Simulation summary

| Crystal | Space group | System | Functional | Computed bandgap [eV] |
|---|---|---|---|---|
| Sc₂SnO₂(100) surface | I4/mmm, no. 139 | d_slab = 3.6 Å | LDA | 0.00 |